Computed values

Crystal & Space group & Functional & Compression modulus [GPa] \\
\hline
Al2AsSb & P3m1 & DFT-PBEsol & 61 \\
trigonal CuGeBi & P3m1, no. 156 & DFT-r2SCAN & 39 \\
ScAg5 & F-43m & DFT-PBEsol & 107 \\